Compound  Symmetry  System  Theory  Energy relative to the unstrained structure [meV/atom]  Mean in-plane stress (negative in compression) [GPa]
La$_2$Pd$_4$Ga$_3$Al$_3$ intermetallic  P6/mmm, No. 191  +1% biaxial strain in the (10-10) plane  PET-OMat-S (machine-learned potential)  1.933  1.647